RbK2SeF (P4/mmm, No. 123)
functional: HSE
theoretical least direct gap: 3.13 eV
theoretical band gap with spin-orbit coupling: 3.01 eV
theoretical least direct gap with spin-orbit coupling: 3.01 eV

K3Ac3US8 (R-3m, No. 166)
functional: r2SCAN+rVV10
nearest neighbours (U–S): 2.75 Å
nearest neighbours (Ac–S): 2.98 Å
nearest neighbours (K–S): 3.24 Å

LaPd8P2 (C2/m)
functional: r²SCAN
theoretical band gap: 0.0 eV

La5Sn2Bi (I4/mcm, No. 140)
functional: r²SCAN
net moment: 0.5 μB/atom

Fe10O11 (P-1)
functional: r2SCAN+U
bulk over shear modulus: 2.52
longitudinal sound speed: 6.71 km/s
transverse sound speed: 3.42 km/s
mean sound speed: 3.83 km/s
Debye temperature: 522 K
minimum lattice thermal conductivity: 1.6 W/(m K)

ScIr5Ga4 (P4/mmm, No. 123)
functional: r²SCAN
interband ε2 (0.5 eV): 46
interband ε2 (0.75 eV): 38
interband ε2 (1 eV): 23
interband ε2 (1.25 eV): 20
interband ε2 (1.5 eV): 16
interband ε2 (2 eV): 13

BaCa2MgNi (P4/mmm, No. 123)
functional: r²SCAN
interband ε2 (3 eV): 6.1
interband ε2 (5 eV): 3.3

SiOCl2 (P-1)
functional: r2SCAN+rVV10
mean Bader basin volume (Si): 3.3 Å³
mean Bader basin volume (O): 17.5 Å³
mean Bader basin volume (Cl): 33.3 Å³

Zr2Ru12P7 (P-6)
functional: r²SCAN
mean Bader basin volume (Zr): 13.6 Å³
mean Bader basin volume (Ru): 14.5 Å³
mean Bader basin volume (P): 12.7 Å³

Sb2SeSI2 (Pm)
functional: r2SCAN+rVV10
band centre from the valence band top (filled shells, S 3p): -2.88 eV
electrons per atom (filled shells, I 5p): 5.3
band centre from the valence band top (filled shells, I 5p): -1.89 eV

La3Ir2Pt2Si4 (Immm, No. 71)
functional: r²SCAN
absorption of a small sphere in water (400 to 700 nm): 15 μm²/μm³
absorption of a small sphere in water (700 to 1350 nm): 6.4 μm²/μm³

Zr2NiPdCu2In2 (P-4m2, No. 115)
functional: r²SCAN
nearest neighbours (Zr–Cu): 2.74 Å
nearest neighbours (Zr–Ni): 2.74 Å
nearest neighbours (Cu–In): 2.75 Å
nearest neighbours (Ni–In): 2.75 Å
nearest neighbours (Pd–In): 2.80 Å

CaCo2(P2O7)2 (P1, No. 1)
functional: r2SCAN+U shifted to the HSE06 gap
refractive index at long wavelengths: 1.86
electronic permittivity: 3.46
refractive index at 589 nm: 2.02
birefringence at long wavelengths: 0.205
birefringence at 589 nm: 0.367
onset of direct absorption at 1 per μm: 2.51 eV

cherepanovite (rhodium monoarsenide)
functional: r²SCAN
remark: metallic, and in good metals electrons carry most of the heat
electronic thermal conductivity by Wiedemann Franz at 300 K: 13 W/(m K)
bulk over shear modulus: 2.49
longitudinal sound speed: 5.28 km/s
transverse sound speed: 2.70 km/s
mean sound speed: 3.02 km/s
Debye temperature: 360 K
minimum lattice thermal conductivity: 0.95 W/(m K)

SrCa3Pt (Cmmm)
functional: r²SCAN
unscreened plasma energy of free electrons: 2.36 eV
least unscreened plasma energy over polarisations: 2.25 eV
lowest plasmon: 8.59 eV
plasmonic quality −ε1/ε2 at 633 nm: 1.0
sunlight absorbed by an opaque piece: 36 %
daylight through a 10 nm film: 54 %

KLaZnS3 (Pnma, No. 62)
functional: r²SCAN
volume: 24 Å³/atom

ScCu4Sn (F-43m, No. 216)
functional: r²SCAN
field gradient Vzz (Sc): 0.00 ×10²¹ V/m²
field gradient Vzz (Cu): -5.66 ×10²¹ V/m²
field gradient's asymmetry (Cu): 0.00
quadrupole coupling size (Cu): 30.1 MHz
highest NQR line (Cu): 15.0 MHz
field gradient Vzz (Sn): 0.00 ×10²¹ V/m²

HoCuGe (P63mc, No. 186)
functional: r²SCAN
interband ε2 (3 eV): 9.1
interband ε2 (5 eV): 11

HfRh6Sb (P4/mmm)
functional: r²SCAN
states at Fermi level with spin-orbit coupling: 0.57 per eV per atom

BaLaFe2O6 (Fm-3m, No. 225)
functional: r2SCAN+U
mean Bader charge (Ba): 1.56 e
mean Bader charge (La): 2.20 e
mean Bader charge (Fe): 1.94 e
mean Bader charge (O): -1.27 e

BiSbO3 (Pnnm, No. 58)
functional: r2SCAN+rVV10
bulk over shear modulus: 2.19
longitudinal sound speed: 2.85 km/s
transverse sound speed: 1.52 km/s
mean sound speed: 1.70 km/s
Debye temperature: 195 K
minimum lattice thermal conductivity: 0.49 W/(m K)

Ba7SnBi2O2 (I4/mmm, No. 139)
functional: HSE
theoretical band gap: 0.2 eV

Hf2Ir3Al9 (Cmcm, No. 63)
functional: r²SCAN
nearest neighbours (Ir–Al): 2.47 Å
nearest neighbours (Hf–Al): 2.95 Å

Sb3O4F (P21/c)
functional: r²SCAN
shear modulus: 17.3 GPa
Young's modulus: 41.8 GPa
Poisson ratio: 0.21
density: 5.36 g/cm³
hydrostatic bulk modulus: 22.8 GPa
universal anisotropy index: 0.80

CaLa2CoSn (P4/mmm, No. 123)
functional: r²SCAN
electrons per atom (filled shells, Sn 5s): 1.5
band centre from the Fermi level (filled shells, Sn 5s): -6.58 eV
electrons per atom (filled shells, Sn 5p): 3.4
band centre from the Fermi level (filled shells, Sn 5p): -1.19 eV

La2ZrPt3Si4 (P-4m2)
functional: r²SCAN
unscreened plasma energy of free electrons: 3.19 eV
least unscreened plasma energy over polarisations: 1.29 eV
lowest plasmon: 15.85 eV
sunlight absorbed by an opaque piece: 47 %
daylight through a 10 nm film: 25 %
width of hyperbolic range: 0.00 eV

CaSi(PO4)2 (C2/m, No. 12)
functional: r²SCAN
distance to the next valence band: 0.31 eV

Li2InVF6 (P1, No. 1)
functional: r2SCAN+U
mean electron mass: 37.00 m_e

Ca2Ir2GaSn3 (Cm)
functional: r²SCAN
states at Fermi level with spin-orbit coupling: 0.40 per eV per atom

Zr2Ni9Zn (P4/mmm, No. 123)
functional: r²SCAN
remark: metallic, and in good metals electrons carry most of the heat
bulk over shear modulus: 2.22
longitudinal sound speed: 5.85 km/s
transverse sound speed: 3.10 km/s
mean sound speed: 3.47 km/s
Debye temperature: 448 K
minimum lattice thermal conductivity: 1.3 W/(m K)

ordered MgBr0.5Cl1.5 (R-3m, No. 166)
functional: r2SCAN+rVV10
field gradient Vzz (Br): -0.42 ×10²¹ V/m²
field gradient's asymmetry (Br): 0.00
quadrupole coupling size (Br): 3.12 MHz
highest NQR line (Br): 1.56 MHz
field gradient Vzz (Cl): -2.62 ×10²¹ V/m²
field gradient's asymmetry (Cl): 0.35

Cs2Na2P2Se6 (C2/m, No. 12)
functional: r2SCAN+rVV10 shifted to the HSE06 gap
theoretical onset above band gap: 0.66 eV
onset of direct absorption at 10 per μm: 3.72 eV
direct absorption at 589 nm: 0.00 per μm
efficiency of an ideal solar cell 0.5 μm thick by direct absorption: 5.0 %